First-principles data

crystal; symmetry; method; distance to the next valence band [eV]
cesium sodium beryllium fluoride (Cs₃NaBe₂F₈); P3̄m1; r2SCAN; 0.00